DFT results

With PBE, we obtain for Na₄O₃ [Pmna] an atomic volume of 14.7 A^3/atom.